Simulation summary

| compound | symmetry | functional | net moment [μB/atom] |
|---|---|---|---|
| monoclinic Ca3V17O20 | C2/m | r2SCAN+U | 0.0 |
| orthorhombic Ti22Ta2O49 | Pmm2 | r2SCANh | 0.0 |
| monoclinic Hf3Sn7O20 | P2/m | HSE06 | 0.0 |
| Mg3(AsO4)2 | P4332 | HSE06 | 0.0 |
| tetragonal Zr2SiAsSeS | P-4m2 | LDA | 0.0 |
| tetragonal Mg3Hg2Be5F20 | I4_1/amd | r2SCAN | 0.0 |
| AgInGeS4 | I-4 | r2SCAN | 0.0 |
| rhombohedral Ca13Bi3Se4I9 | R3 | r2SCAN | 0.0 |
| trigonal ScGeSe3 | P-31m | r2SCAN+rVV10 | 0.0 |
| cubic Ti4IrPt3Ge4 | P-43m | r2SCAN | 0.0 |
| Rb2Ni9In11 | R-3m | r2SCAN+rVV10 | 0.0 |
| Si3S5 | P-1 | r2SCAN+rVV10 | 0.0 |